Calculated properties

With HSE06, we obtain for a neutral In vacancy (site 1 of 3) in In3Al5P6Sb2 (space group Cm) (48-atom cell) a D(E) averaged from about 0.4 eV below to about 0.4 eV above E_F of 0.150 states/eV per atom.
Calculations on a neutral Al vacancy (site 2 of 2) in Y9Al3N2 (space group P-3m1) (28-atom cell) with HISS yield a D(E) averaged from about 0.4 eV below to about 0.4 eV above E_F of 0.628 states/eV per atom.
Calculations on L12 TiPd3 with HSE06 (remark: doubtful: the average over energy may be far from the value at the Fermi level itself, and can even change the other way) yield a D(E) averaged from about 0.4 eV below to about 0.4 eV above E_F of 0.543 states/eV per atom.
With PBEsol+SOC, we obtain for MnPd4Pt (space group C2/m) (remark: not the ground state) a D(E) averaged from about 0.4 eV below to about 0.4 eV above E_F of 1.104 states/eV per atom, a highest spin moment of any atom of 3.900 μB and a largest magnitude of the atomic orbital moment μ_L of 0.026 μB.
Calculations on the Zn_{Al} defect in Sc2Al (space group P63/mmc) (1 in every 12 substituted) with r2SCAN yield a D(E) averaged from about 0.4 eV below to about 0.4 eV above E_F of 0.988 states/eV per atom.
With r²SCAN+rVV10, we obtain for a neutral Ag vacancy (site 1 of 2) in MgAg6Al (space group P-6m2) (24-atom cell) (remark: doubtful) a D(E) averaged from about 0.4 eV below to about 0.4 eV above E_F of 0.308 states/eV per atom.
With PBEsol, we obtain for NbTaW7 (space group Fmm2) a D(E) averaged from about 0.4 eV below to about 0.4 eV above E_F of 0.409 states/eV per atom and an enthalpy of mixing ΔH_mix from the I4/mmm end members NbW8 and NbTa8 of -33.35 meV per atom.
Calculations on the Al_{Sn} defect in NiSn4 (space group P4/nbm) (6.25% Al doping) with PBEsol yield a D(E) averaged from about 0.4 eV below to about 0.4 eV above E_F of 0.443 states/eV per atom.
With r2SCAN, we obtain for the Ag_{Ru} defect in Ru2CoAl3 (space group P-3m1) (1 in every 12 substituted) a D(E) averaged from about 0.4 eV below to about 0.4 eV above E_F of 0.526 states/eV per atom.
With r²SCAN+SOC, we obtain for the Ga_{Si} defect in V6RhSi (space group Pm-3) (1 in every 4 substituted) a D(E) averaged from about 0.4 eV below to about 0.4 eV above E_F of 1.036 states/eV per atom.
Calculations on the Cr_{Al} defect in aluminum diboride (AlB2) (space group P6/mmm) (6.25% Cr doping) with optPBE-vdW yield a D(E) averaged from about 0.4 eV below to about 0.4 eV above E_F of 0.143 states/eV per atom.
Calculations on MnAlSi (space group P4/nmm) with TM yield a D(E) averaged from about 0.4 eV below to about 0.4 eV above E_F of 0.406 states/eV per atom, a spin polarization near the Fermi level of -20.61 % and a highest spin moment of any atom of 1.923 μB.